Computed values

- PO(OMe)3 adsorbed on α-cristobalite SiO2(101) with 4.9 single silanols per nm², adsorbed as the whole molecule, 0.61 per square nanometre: r2SCAN+rVV10 d_min(H···O) for O-H···O hydrogen bonds donated by the surface 1.64 Å, largest change in phosphorus-oxygen bond length on adsorption 0.021 Å, largest change in carbon-oxygen bond length on adsorption 0.012 Å